DFT results

As measured, BiAsO4 (phase not stated) has a formation enthalpy of -795.21 kJ/mol (298.15 K). When BiAsO4 (P21/m) is calculated with r2SCAN+rVV10, the ΔEf is -1.5 eV per atom. When hexagonal Si3N4 (#175) is calculated with r2SCAN, the magnetization M is 0.0 μB per atom. We ran HSE06 on rhombohedral ZnHf(BO3)2 (#148) and found that its calculated Eg^dir is 6.65 eV and its density is 6.06 g/cm3. We ran r2SCAN on hexagonal Sc2Zr3Pb2B8 (#187) and found that its cell volume per atom is 13 Å^3/atom.